Simulation summary

When the recoil ejection of SiH from the surface of (0001)-oriented 4H-SiC surface bearing one H per top Si atom (recoil group: whole SiH, direction: outward normal, Si-C bonds to surface: 3, depth of group's Si below highest atom: 1.49 Å, cell: 0.98 nm², temperature: 0 K) is calculated with r²SCAN molecular dynamics (remark: not checked against measurements), the outward kinetic energy left to the SiH once it has escaped (estimated after a recoil of 13.21 eV) is 0.53 eV and the outward kinetic energy left to the SiH once it has escaped (estimated after a recoil of 14.67 eV) is 2.29 eV.